DFT (r2SCAN) predicts that Ca2B8O13(OH)2 (space group P-1, #2) has a mean Bader charge (Ca) of 1.68 e, a mean Bader charge (H) of 0.61 e, a mean Bader charge (B) of 2.44 e and a mean Bader charge (O) of -1.61 e.
r2SCAN+rVV10 gives Tl2CdZnBr6 (space group P1, #1) a mean Bader charge (Tl) of 0.71 e, a mean Bader charge (Cd) of 1.04 e, a mean Bader charge (Zn) of 1.02 e and a mean Bader charge (Br) of -0.58 e.
DFT (r2SCAN) gives La3RhO7 (space group Cmcm) a mean Bader charge (La) of 2.15 e, a mean Bader charge (Rh) of 1.78 e and a mean Bader charge (O) of -1.18 e.
DFT (r2SCAN) predicts that RhPt6Sb (space group P4/mmm, #123) has a mean Bader charge (Rh) of 0.33 e, a mean Bader charge (Pt) of -0.23 e and a mean Bader charge (Sb) of 1.03 e.
DFT (r2SCAN) gives TmCoSi2 (space group Cmcm, #63) a mean Bader charge (Tm) of 1.64 e, a mean Bader charge (Co) of -1.10 e and a mean Bader charge (Si) of -0.27 e.
r2SCAN+rVV10 predicts that C10H8N2OS2 (space group P-1, #2) has a mean Bader charge (C) of 0.06 e, a mean Bader charge (H) of 0.08 e, a mean Bader charge (O) of -1.17 e, a mean Bader charge (N) of -0.51 e and a mean Bader charge (S) of 0.50 e.
DFT (r2SCAN) gives Nb3VC2As2 (space group P3m1, #156) a mean Bader charge (Nb) of 1.49 e, a mean Bader charge (V) of 1.34 e, a mean Bader charge (C) of -1.84 e and a mean Bader charge (As) of -1.07 e.
DFT (r2SCAN) predicts that Nb3TeS (space group P2_1/m, #11) has a mean Bader charge (Nb) of 0.66 e, a mean Bader charge (Te) of -0.82 e and a mean Bader charge (S) of -1.16 e.